Mo(110), with half a layer of O in threefold hollows (2×1), surface O atom (bonded to 3 Mo, and to Si of the adsorbate; 0.3 Å above the adsorbate-free surface's top heavy atom) beside reacted SiCl4 (split into Cl3Si (on O) and Cl (on Mo)), coverage 0.89 per nm²
functional: PBEsol ΔSCF on r2SCAN+rVV10 geometries
remark: its lab check passed, but had no case like this; other products may be lower
O 1s core-level binding energy relative to EF (calibrated against one experimental peak): 532.06 eV